Computed values

Cs2SiCl3I3 (R3m, #160) by PBEsol → calculated E_g^dir 1.050 eV